According to vdW-DF-cx, WRuIr2 in P4/mmm (with the lattice vectors of WRuNi2) has a density of states within about 0.2 eV of the Fermi level of 0.443 states/eV per atom and a mean Fermi velocity of 6.253 10⁵ m/s.

According to LDA, HfTaW4 in Cmmm (with the lattice vectors of TiTaW4) has a density of states within about 0.2 eV of the Fermi level of 0.546 states/eV per atom.

According to r²SCAN, LaGe5 in Immm has a density of states within about 0.2 eV of the Fermi level of 0.404 states/eV per atom.

At the r²SCAN level, K2NbF4 in I4/mmm shows a density of states within about 0.2 eV of the Fermi level of 0.764 states/eV per atom.

At the GGA-PBEsol level, MgYPt4 in F-43m (with the lattice vectors of MgYNi4) shows a density of states within about 0.2 eV of the Fermi level of 0.372 states/eV per atom.

According to PBEsol+SOC, Sr2LaCu in P4mm (on the lattice of Ca2LaCu) has a density of states within about 0.2 eV of the Fermi level of 1.267 states/eV per atom.

At the r2SCAN+SOC level, Nb3W2Mo in P2/m (+2.25% [001] uniaxial strain) shows a density of states within about 0.2 eV of the Fermi level of 0.634 states/eV per atom.

According to GGA-PBEsol, ScNi2B2 in C2/c has a density of states within about 0.2 eV of the Fermi level of 0.547 states/eV per atom, a shear modulus (Hill average) of 59.37 GPa, a Young's modulus (Hill average) of 159.4 GPa, a Poisson's ratio (Hill average) of 0.342, a longitudinal speed of sound in a polycrystal of 6.618 km/s and a transverse speed of sound in a polycrystal of 3.242 km/s.

At the LDA (VWN) level, Hf2TaN in Cmmm (on the lattice of Hf2ZrN) shows a density of states within about 0.2 eV of the Fermi level of 0.510 states/eV per atom.

At the LDA level, WMoNiAl in F-43m (on the lattice of TaMoNiAl) shows a density of states within about 0.2 eV of the Fermi level of 0.844 states/eV per atom, a mean Fermi velocity of 3.081 10⁵ m/s and a largest spin moment on one atom of 0.000 μB.

According to HSE, TaV5Rh2 in P-4m2 has a density of states within about 0.2 eV of the Fermi level of 0.426 states/eV per atom.

At the LDA level, Ta3ZrVN5 in P3m1 (on the lattice of Ta3NbVN5) shows a density of states within about 0.2 eV of the Fermi level of 0.230 states/eV per atom.

At the GGA-PBEsol level, Ca2Ga3Si in Cm shows a density of states within about 0.2 eV of the Fermi level of 0.403 states/eV per atom, a shear modulus (Hill average) of 32.47 GPa, a Young's modulus (Hill average) of 81.77 GPa, a Drude plasma energy (mean over directions) of 3.846 eV, a resistivity times mean free path, ρλ (mean over directions) of 18.67 10⁻¹⁶ Ω m² and a Poisson's ratio (Hill average) of 0.259.

At the r2SCAN+rVV10 level, SnTaS3Se in P3m1 shows a density of states within about 0.2 eV of the Fermi level of 0.343 states/eV per atom.

At the HSE level, NbSi2 in Cmcm shows a density of states within about 0.2 eV of the Fermi level of 0.314 states/eV per atom.

According to GGA-PBEsol, HfSiCSn in P3m1 has a density of states within about 0.2 eV of the Fermi level of 0.588 states/eV per atom and a mean Fermi velocity of 2.657 10⁵ m/s.

At the BLYP level, ThCr2Si2-type LaNi2As2 (-0.75% equibiaxial strain in (001)) shows a density of states within about 0.2 eV of the Fermi level of 0.559 states/eV per atom.

According to HSE, SrMgAg5 in I-4m2 (-0.75% uniaxial strain along [001]) has a density of states within about 0.2 eV of the Fermi level of 0.355 states/eV per atom, an energy relative to the unstrained cell of 0.288 meV/atom and a uniaxial stress, positive in tension of -0.640 GPa.

According to WC, WVC2 in Pmm2 has a density of states within about 0.2 eV of the Fermi level of 0.749 states/eV per atom and a mean Fermi velocity of 2.963 10⁵ m/s.

According to r²SCAN, Pd2AuIn3 in P-3m1 has a density of states within about 0.2 eV of the Fermi level of 0.263 states/eV per atom.

According to GGA-PBEsol, AgCu in P63/mmc has a density of states within about 0.2 eV of the Fermi level of 0.271 states/eV per atom and a mean Fermi velocity of 8.020 10⁵ m/s.

According to HSE, WPtAu in I4mm has a density of states within about 0.2 eV of the Fermi level of 0.412 states/eV per atom and a mean Fermi velocity of 6.665 10⁵ m/s.

According to r²SCAN, Fe3PbGe2 in P-6m2 has a density of states within about 0.2 eV of the Fermi level of 0.460 states/eV per atom, a spin polarisation near the Fermi level of -4.54 % and a largest spin moment on one atom of 2.632 μB.

According to GGA-PBEsol, TiAlH6 in R-3 (with the lattice vectors of CrAlH6) has a density of states within about 0.2 eV of the Fermi level of 0.393 states/eV per atom, a spin polarisation near the Fermi level of 94.64 % and a largest spin moment on one atom of 0.599 μB.